Formula & Symmetry & System & Theory & D(E) averaged from about 0.4 eV below to about 0.4 eV above E$_F$ [states/eV per atom] \\
\hline
MgLaCu$_2$Al & I-4m2, No. 119 & Ba at the La position (BaLa), 1 in 5 & GGA-PBEsol & 0.724 \\
Ba3CaMg & Cmcm & neutral Ca-on-Ba antisite (4-fold site), 30-atom cell & r²SCAN & 1.340 \\